Compound, Symmetry, Theory, Electronic part of the relative permittivity (εel), Index of refraction (n), Δn, Reflectivity below the band gap, Electronic contribution to the polarizability [Å³ per formula unit]
TiFeSbO₆, "P4₂nm, #102", hybrid DFT (HSE06), 5.05, 2.25, 0.149, 0.148, 13.4